low-cristobalite SiO$_{2}$(101) (single-silanol coverage: 4.9 nm⁻²), band of the O-H stretch of hydrogen-bonded OH bonded to Si (one mode per cell) at the reacting site after the step O-HfCl2(OH)* + H2O → O-HfCl(OH)2* + HCl (earlier: HfCl4 binds at O-H and loses Cl as HCl, then H2O replaces the grafted group's Cl with OH, releasing HCl), cell covering 1.6 square nanometres / DFT-PBEsol (remark: the product may have lower forms) / mean length of the stretching bonds: 1.003 Å
β-Si3N4(0001) with 6.0 NH2 and 6.0 NH per nm², band of the Mo-N stretch of N bonded to Mo and Si (mixed with the Si-N stretch of N bonded to Mo and Si; twist of NH2 bonded to two Si; one mode per cell) at the reacting site after the step N-H* + MoF6 → N-MoF5* + HF, 1.5 nm² cell / r2SCAN+rVV10 (remark: other bonds also changed, which the equation doesn't show; the product may have lower forms) / mean length of the stretching bonds: 1.768 Å / Cartesian force constant between the bond's two atoms (along the bond): 31.5 eV/Å² / share of the named motion in the band: 34 %
bare ruthenium (0001) substrate, band of the W-C stretch of C bonded to O, Ru and W (mixed with the skeletal bend at C bonded to O and W; skeletal bend at W bonded to four C and four Ru; 2 modes per cell) at the reacting site after the step W(CO)5* → W(CO)4* + CO* (earlier: W(CO)6 dissociates at its bond to CO), cell covering 1.0 square nanometres / rev-vdW-DF2 (remark: the product may have lower forms) / mean length of the stretching bonds: 2.013 Å
pristine Si(100) in the p(2×2) asymmetric-dimer structure, band of the antisymmetric N-C stretch of CH3 bonded to N (mixed with the bend of CH bonded to two C and Hf; rock of CH3 bonded to N; the 3rd highest in wavenumber of 3 such; one mode per cell) at the reacting site after the step HfCp(NMe2)3 → Hf(C5H5)(NMe2)2* + NMe2*, cell covering 1.2 square nanometres / rev-vdW-DF2 (remark: the product may have lower forms) / mean length of the stretching bonds: 1.484 Å